First-principles data

Ba2In (space group Pnma), (100) surface, ending in Ba over Ba and In
functional: r2SCAN
work function Φ: 2.19 eV

orthorhombic perovskite CoO3Y, vanadium replacing Co
functional: r2SCAN with HSE06 band edges
E(+/2+) - E_VBM: 1.67 eV
E_CBM - E(+/2+): 1.50 eV
E(0/+) - E_VBM: 2.31 eV
E_CBM - E(0/+): 0.86 eV
E(-/0) - E_VBM: 2.61 eV
E_CBM - E(-/0): 0.56 eV

LaNb3O9 (space group C2/m), La–Nb antisite pair, charge: 0
functional: r2SCAN
remark: Another defect let the crystal relax to a form that is 3 meV per atom lower, so the crystal is unstable at 0 K
ΔE for site exchange of a nearby atom pair: 2.69 eV

Bi2S3 (space group C2/m), S vacancy hopping, ion charge: -2, path: the easiest
functional: r2SCAN+rVV10 on a learned potential's paths
migration energy: 0.93 eV

CdTe0.886Se0.114 (space group F-43m), random alloy
functional: HSE06
calculated SOC-corrected band gap: 1.26 eV
calculated band gap bowing parameter: 0.52 eV

GeMgTe2 (space group R-3m), Li_Mg
functional: r2SCAN+rVV10 with HSE06 band edges
remark: Its formation energy is below zero at every Fermi level, so either the crystal takes up this defect in bulk, or a competing phase that would limit it isn't listed
E(-/0) - E_VBM: 0.00 eV
E_CBM - E(-/0): 0.63 eV

IrO5V(001) slab (space group C2/c), terminated by a half layer of O, with Ir beneath
functional: r2SCAN
work function Φ: 6.20 eV

HfZrO4 (space group Pc), La on Zr's site next to Ta on Hf's site, an ordered alloy
functional: HSE06
remark: some electrons of La_Zr–Ta_Hf(-4) may be the host's own; some electrons of Ta_Hf(-4) may be the host's own
binding energy (positive means attraction) for n-type limit, E_F = E_c: -0.04 eV

BaAgSb (space group P63/mmc), interstitial Ag
functional: DD-RSH-CAM
E(0/+) - E_VBM: 0.43 eV
E_CBM - E(0/+): 0.00 eV

delta-O3SiSr, Si_i
functional: r2SCAN with HSE06 band edges
number of unpaired electrons in the +4 charge state: 0.00
number of unpaired electrons in the +2 charge state: 0.00
number of unpaired electrons in the +1 charge state: 1
number of unpaired electrons in the 0 charge state: 0.00
number of unpaired electrons in the -1 charge state: 1
number of unpaired electrons in the -2 charge state: 0.00

In2P4SnZn (space group I-42m), Zr_In
functional: r2SCAN with HSE06 band edges
remark: further charges may be stable
E(0/+) - E_VBM: 1.12 eV
E_CBM - E(0/+): 0.33 eV

c-In2O3, Zn_In–Ti_In
functional: PBE0
remark: the host may rearrange around Ti_In–Zn_In(+2)
E(+/2+) - E_VBM: 0.61 eV

N2O3Ti3 (space group Cmcm), Ti_i
functional: HSE06
E(3+/4+) - E_VBM: 1.76 eV
E_CBM - E(3+/4+): 0.97 eV
E(2+/3+) - E_VBM: 2.27 eV
E_CBM - E(2+/3+): 0.46 eV

Sc3.75As0.25C3 (space group I-43d), random alloy
functional: HSE06
energy of the lowest conduction band near the k-point (0.44, 0.02, 0) above the valence-band top: 1.34 eV
energy of the lowest conduction band near the k-point (0.31, 0.14, 0) above the valence-band top: 1.40 eV
energy of the lowest conduction band near the k-point (0.74, 0.26, 0.26) above the valence-band top: 1.40 eV
energy of the lowest conduction band near the k-point (0.92, 0.08, 0.08) above the valence-band top: 1.42 eV

BaAl2O(BO3)2 (space group R32), (01-12) surface, ending in B over O
functional: r2SCAN
energy of filled surface states above the top of the valence band: 0.77 eV
energy separation of unfilled surface states below the conduction-band bottom: 0.91 eV
scalar surface stress ½ Tr f (positive if tensile): 0.1 N/m

rutile O2Ru, dilute-limit Si incorporation
functional: r2SCAN
remark: it replaces Ru
dissolution energy at saturation: 1.30 eV
change in volume on solute incorporation: -8.1 Å³ per solute atom

La2Sn1.5Zr0.5O7 (space group Fd-3m), random mixed crystal
functional: r2SCAN
mean atomic volume: 14.1 Å³ per atom

beta′-CuZn(100) slab, terminated by a half layer of Zn, with Cu beneath
functional: r2SCAN
scalar surface stress ½ Tr f (positive if tensile): 2.2 N/m

ordered Hg0.75Cd0.25S (space group I-42m), S_Hg, 2a (0, 0, 0)
functional: HSE06
remark: further charges may be stable
E(3+/4+) - E_VBM: 0.01 eV
E_CBM - E(3+/4+): 0.81 eV
E(2+/3+) - E_VBM: 0.14 eV
E_CBM - E(2+/3+): 0.68 eV
E(+/2+) - E_VBM: 0.15 eV
E_CBM - E(+/2+): 0.67 eV

NdSeTe2(010) slab (space group Cmcm), terminated by 2 Te, with Nd beneath
functional: r2SCAN+rVV10
displacement of surface tellurium atoms away from the middle of the slab: 0.01 Å

ordered Mg0.8Zn0.2O (space group C2/m), Cl_O, 4i site at (0.4, 0, 0.1), under the growth conditions most favorable for the defect
functional: r2SCAN with HSE06 band edges
remark: further charges may be stable
defect formation energy E^f for a mid-gap Fermi level: 2.58 eV

ordered W0.5Mo0.5Se2 (space group Cmm2), Eu_W, in the growth regime where the defect forms most readily
functional: r2SCAN+rVV10 with HSE06 band edges
formation energy in the +1 charge state with the Fermi level at the valence band maximum: 4.32 eV
formation energy in the 0 charge state with the Fermi level at the valence band maximum: 4.14 eV
formation energy in the -1 charge state with the Fermi level at the valence band maximum: 4.50 eV
formation energy in the -2 charge state with the Fermi level at the valence band maximum: 5.21 eV
formation energy in the -3 charge state with the Fermi level at the valence band maximum: 6.58 eV

YScSe3 (space group C2/m), Br on Se's site, site 4i at 0.25 0 0.74
functional: HSE06
E(0/+) - E_VBM: 1.43 eV
E_CBM - E(0/+): 0.01 eV

AgCuInY(100) slab (space group F-43m), YIn-terminated, with CuAg beneath
functional: r2SCAN
work function Φ: 3.55 eV